First-principles data

Ga3In2As4Sb (space group Cm, #8), neutral Cu in an interstitial position, 30-atom cell; HSE06; calculated largest gap near E_F 0.422 eV; calculated energy of the lowest unoccupied state relative to the highest occupied state 0.000 eV
(110) MoCrAs2 surface (space group Pmc2_1, #26), 14.5 Å film; PBEsol (remark: doubtful); nearest-neighbor distance averaged over all atoms 2.423 angstrom; slab thickness between the outermost nuclei 13.68 angstrom; shortest interatomic distance d_min 2.364 angstrom
ScCoTiSi2 (space group C2/m); HSE03; calculated band gap 0.00 eV
(110) ZnMoZrHf surface (space group F-43m, #216), 7.0 Å film; HSE06 (remark: doubtful: it includes the strain energy of another functional's geometry); surface energy 2.00 J m⁻²
Ag3Cu3O2 (space group P1, #1); HSE06; formation energy referenced to the P-31m phases of Ag3O and Cu3O 20.58 meV atom⁻¹
ZnCoSr3O6 (space group R-3c, #167), Cu on the Zn site, 1 in 4; PBEsol; density of electronic states g(E) within roughly 0.4 eV on either side of the Fermi level 0.374 states/eV per atom; spin polarization P close to the Fermi level -72.50 %; net spin magnetization integrated over the cell 3 μ_B; maximum local spin moment 0.666 μ_B
Zr2Ti4CrN7 (space group I4/mmm); r2SCAN (remark: not the ground state); cell parameter a 3.090 angstrom; unit-cell edge length c 30.26 angstrom
La6PtZn5 (space group C2/m), neutral Zn vacancy (next to 8 La, 2 Pt and 4 Zn), 36-atom cell; r²SCAN+D3(BJ); density of electronic states g(E) within roughly 0.4 eV on either side of the Fermi level 0.821 states/eV per atom
(11-20) GaZnAg2Ca4 surface (space group R-3m, #166), 12.8 Å film; r²SCAN+D3(BJ)+SOC; density of electronic states g(E) within roughly 0.2 eV on either side of the Fermi level 0.631 states/eV per atom
Cu3RuO6 (space group R-3, #148), Rh on the Ru site (site 1 of 2), 1 in 4; r2SCAN (remark: doubtful); cell parameter a 8.701 angstrom; unit-cell edge length c 9.126 angstrom; mean distance between the dopant and its 6 nearest neighbours 1.979 angstrom; relative change in volume per atom -0.900 %
MoRh3Zn2 (space group P4/mmm), (110) surface, 8.0 Å film; optB88-vdW; density of electronic states g(E) within roughly 0.2 eV on either side of the Fermi level 0.643 states/eV per atom
ilmenite-type VCuO3 (space group R-3, #148), Sb on the Cu site, 1 in 8; HSE06 (remark: doubtful: it includes the strain energy of another functional's geometry); substitution energy -0.43 eV
Pd5Fe4 (space group I4/mmm, #139); r2SCAN; density of electronic states g(E) within roughly 0.4 eV on either side of the Fermi level 0.822 states/eV per atom; spin polarization P close to the Fermi level -66.45 %; maximum local spin moment 3.289 μ_B
V2TiTa3C6 (space group P3m1, #156), neutral Ti on the Ta site (site 1 of 3), 48-atom cell, from the pure elements; r2SCAN; ΔE_f -0.96 eV
HfRhPtZn (space group I-4m2), Ni substituting for Pt, 1 in 8; HSE06; substitution energy 1.51 eV
Cu5Sc6Mg (space group Cmmm, #65), neutral Cu-site vacancy (site 3 of 3), 36-atom cell, from the pure elements; HSE06 (remark: doubtful: it includes the strain energy of another functional's geometry); ΔE_f 1.16 eV
Pt4Ru4Mo4W3Ta (space group Immm, #71); r2SCAN; density of electronic states g(E) within roughly 0.4 eV on either side of the Fermi level 0.587 states/eV per atom; formation energy referenced to the Pmmm phases of WMoRuPt and TaMoRuPt -4.186 meV atom⁻¹
L12 InPt3, Cd on the Pt site, 1 in 24; PET-OMat-S (machine-learned potential); substitution energy -0.06 eV
(11-20) NiZr2AsP surface (space group P6_3/mmc, #194), 5.7 Å film; BEEF-vdW; work function 4.34 eV
B2 AlNi, Si on the Ni site, 1 in 16; r2SCAN; substitution energy 2.22 eV
(10-10) Cu3Ni3Ti2 surface (space group R32, #155), 3.9 Å film; HISS; calculated band gap 0.00 eV
Au3Pd4Ta2 (space group C2/m, #12); HSEsol; density of electronic states g(E) within roughly 0.2 eV on either side of the Fermi level 0.219 states/eV per atom
Sn2GaY6 (space group P-62m, #189); r²SCAN+SOC (remark: doubtful: it includes the strain energy of another functional's geometry); formation energy from the elements -0.65 eV per atom
AgPS (space group Pnma, #62), Bi on the S site, 1 in 8; r²SCAN+D3(BJ) (remark: doubtful: it includes the strain energy of another functional's geometry); substitution energy 1.85 eV